{"formula": "Sc₄B", "sg": "#63", "xc": "r²SCAN", "volume [Å³/atom]": 20.6}
{"formula": "platinum dioxide", "sg": "#162", "xc": "r²SCAN", "volume [Å³/atom]": 10.7}
{"formula": "GaCo₂Ge", "sg": "#187", "xc": "r²SCAN", "volume [Å³/atom]": 12.5}
{"formula": "InMn₂Li", "sg": "#216", "xc": "r²SCAN", "volume [Å³/atom]": 16.4}
{"formula": "Bi₄Ag₂Sr", "sg": "#164", "xc": "r²SCAN", "volume [Å³/atom]": 33.2}
{"formula": "InPd₇", "sg": "#225", "xc": "r²SCAN", "volume [Å³/atom]": 15.4}
{"formula": "LaBiHfO5", "sg": "P21/c", "case": "no spin", "xc": "r²SCAN+rVV10", "volume [Å³/atom]": 15.3}
{"formula": "RuNbCrSe₆", "sg": "#2", "xc": "r²SCAN+rVV10", "volume [Å³/atom]": 21.3}
{"formula": "FeK₄Te₃", "sg": "#11", "xc": "r²SCAN", "volume [Å³/atom]": 40.9}
{"formula": "LiTi2N3", "sg": "Cmcm", "xc": "r²SCAN", "volume [Å³/atom]": 11.1}
{"formula": "Ru₂SmB₂", "sg": "#70", "xc": "r²SCAN", "volume [Å³/atom]": 14.6}
{"formula": "PtRh₄Co₃", "sg": "#194", "xc": "r²SCAN", "volume [Å³/atom]": 13.2}
{"formula": "Sr₃Ba₂O₅", "sg": "#166", "xc": "r²SCAN", "volume [Å³/atom]": 18.7}
{"formula": "Zn₂KO₂F", "sg": "#36", "xc": "r²SCAN", "volume [Å³/atom]": 15.0}
{"formula": "Zr₃InN₅", "sg": "#2", "xc": "r²SCAN", "volume [Å³/atom]": 13.5}
{"formula": "ZnCu₃O₄", "sg": "#115", "xc": "r²SCAN", "volume [Å³/atom]": 11.0}